Task: estimate the DFT (LDA) result for a (001) surface slab of FeNi (around 9 Å thick, {110} surface in the parent cubic setting, substitutional Ru on the outermost Fe sites).
Answer: WF 4.8 eV

Task: estimate the PW91 result for Ru (space group #63).
Answer: DOS within ~0.4 eV of EF 0.859 states/eV per atom

Task: estimate the DFT (PBE) result for NiCoWFe (space group #67).
Answer: magnetic moment per atom 0.5 μB per atom

Q: What does PBE+D3(BJ) give for the (11-20) facet of CuPt-ordered GaInSb2 (9.1 Å thick) (remark: doubtful: it includes the strain energy of another functional's geometry)?
A: The surface energy σ is 0.6 J m⁻².

Task: estimate the LAK result for substitutional Zn on the Ni site in NiMgH2 (space group #123) ((001) biaxial strain ε∥ = +1% (ordered-cell indexing), 25% Zn).
Answer: DOS within ~0.4 eV of EF 0.173 states/eV per atom

Task: estimate the hybrid DFT (HSE06) result for the (0 0 1) facet of open-framework Si (Si24) (space group #63) (hydrogen-terminated film, 19.0 Å thick).
Answer: VBM depth below vacuum 4.7 eV

Q: What does DFT (PBEsol) give for the (110) surface of CaCl2 (space group Fm-3m) (9.4 Å film)?
A: The theoretical band-gap energy is 4.6 eV.
In experiments on bulk CaCl2 (Pnnm), the band gap is 10.5 eV (single crystal, XPS and quantum yield).

Q: What does DFT (PBEsol) give for a neutral vacant As site (site 1 of 5) in Ga6PAs5 (space group #156) (36 atoms per supercell)?
A: The mean outward relaxation of the nearest neighbours around the defect is -0.320 Å and the max. displacement of host atoms is 0.468 Å.

Task: estimate the DFT (PBEsol) result for the (1 0 0) facet of In5As3Sb2 (space group #119) (4.4 Å thick).
Answer: mean nearest-neighbour distance 2.652 Å, separation of the film's two opposite outermost atomic planes 3.365 Å and closest atom–atom distance 2.586 Å

Q: What does MACE-MPA-0 (machine-learned potential) give for the (100) surface of HfTiO4 (space group P-421m) (4.8 Å film)?
A: The surface energy σ is 0.8 J m⁻².

Task: estimate the DFT (PBE) result for SnTiBa2O6 (space group #225).
Answer: mean atomic volume 14 Å³/atom

Task: estimate the EAM (force field) result for the (0 0 1) facet of fcc Ag (12.0 Å thick).
Answer: surface energy σ 1.0 J m⁻²
In experiments on Ag (Fm-3m), the mean surface energy is 1.14 J/m².

Q: What does DFT (PBEsol) give for the (1 0 0) facet of Pt2TiZrSi2 (space group #31) (5.8 Å thick)?
A: The surface energy σ is 2.5 J m⁻².

Q: What does RPBE give for substitutional Hf on the Ta site (site 2 of 2) in Nb4Ta2C3 (space group #8) (1 out of 6) (remark: doubtful: it includes the strain energy of another functional's geometry)?
A: The substitution energy is 0.0 eV.

Q: What does DFT (PBE) give for the (0 1 0) facet of SnSi2Ge3 (space group #44) (hydrogen-terminated film, 18.2 Å thick)?
A: The VBM depth below vacuum is 4.2 eV.

Task: estimate the SevenNet-0 (machine-learned potential) result for C substituting for N (site 3 of 3) in Sc4AlN5 (space group R-3m) (1 in 20).
Answer: substitution energy 3.6 eV

Task: estimate the DFT (PBE) result for the (0 0 1) facet of CoMnLi2As2 (space group #115) (6.2 Å thick) (remark: doubtful).
Answer: mean nearest-neighbour distance 2.520 Å, separation of the film's two opposite outermost atomic planes 3.992 Å and closest atom–atom distance 2.408 Å

Q: What does DFT (PBE) give for the (11-20) facet of TaHfSi2 (space group #166) (7.3 Å thick)?
A: The theoretical band-gap energy is 0.0 eV.

Task: estimate the DFT (LDA) result for the (1 1 0) facet of zinc-blende GaN (6.4 Å thick).
Answer: theoretical min. direct gap 1.841 eV
Experiment gives bulk GaN (zincblende, F-43m) a band gap of 3.3 eV (0 K).

Task: estimate the rev-vdW-DF2 result for an atomically thin sheet of alpha-GeS (1 ML).
Answer: E_f -0.3 eV atom⁻¹

Q: What does DFT (PBEsol) give for the (0 0 1) facet of GaSc2N3 (space group #139) (6.6 Å thick)?
A: The mean nearest-neighbour distance is 2.098 Å, the separation of the film's two opposite outermost atomic planes is 4.231 Å and the closest atom–atom distance is 2.079 Å.

Task: estimate the DFT (PBE) result for the (1 0 0) facet of FeMnGe2 (space group #4) (13.9 Å thick).
Answer: magnetic moment per atom 0.9 μB per atom

Task: estimate the rVV10 result for substitutional In on the Hg site (next to 1 Se and 5 Te) in HgSnSeTe (space group #6) (-1.6% biaxial strain in the (100) plane ({100} in the parent tetragonal cell), 1/8 doping).
Answer: substitution energy -0.7 eV

Task: estimate the DFT (PBEsol) result for substitutional As on the Si site (site 2 of 3) in CSi7 (space group #146) (1 out of 28).
Answer: substitution energy 0.7 eV

Q: What does DFT (PBEsol) give for the (1 0 0) facet of PtNiGeSi (space group #31) (7.1 Å thick)?
A: The mean nearest-neighbour distance is 2.335 Å, the separation of the film's two opposite outermost atomic planes is 5.461 Å and the closest atom–atom distance is 2.263 Å.

Task: estimate the DFT (PBEsol) result for the (1 1 0) facet of zinc-blende AlSb (13.1 Å thick).
Answer: VBM depth below vacuum 4.9 eV
In experiments on the (110) surface of AlSb (F-43m), the ionisation energy is 5.22 eV (single crystal, (110) face, 2e+17 carriers per cm³, 300 K, p-type, photoemission threshold).

Task: estimate the DFT (PBE) result for substitutional Ni on the vanadium site in MoVN2 (space group #194) (1 out of 8).
Answer: cell parameter a 2.804 Å, lattice constant c 11.01 Å, doped-site bond distance d_avg, averaged over the 6 nearest neighbours 2.157 Å and atomic volume change ΔΩ/Ω0 0.534 %

Task: estimate the HSE06@PBE result for the (1 1 0) facet of zinc-blende GaAs (space group #216) (14.2 Å thick).
Answer: VBM depth below vacuum 5.3 eV
When it is measured, the ionisation energy is 5.4 eV (single crystal, (110) face, cleaved surface, photoelectric yield spectra).

Q: What does r²SCAN+rVV10 give for HfZrS2Se2 (space group #164)?
A: The theoretical width of the largest electronic gap close to EF is 0.418 eV and the theoretical ε(lowest unoccupied) − ε(highest occupied) is 0.418 eV.

Q: What does optB88-vdW give for the (1 1 0) facet of rock-salt LiCl (space group #225) (7.2 Å thick)?
A: The VBM depth below vacuum is 6.8 eV.

Q: What does PET-OMat-S (machine-learned potential) give for the (1 1 0) facet of rock-salt ScP (7.4 Å thick)?
A: The surface energy σ is 1.5 J m⁻².

Q: What does DFT (PBE) give for the (1 1 0) facet of zinc-blende GaSb (17.6 Å thick)?
A: The mean nearest-neighbour distance is 2.682 Å, the separation of the film's two opposite outermost atomic planes is 15.93 Å and the closest atom–atom distance is 2.662 Å.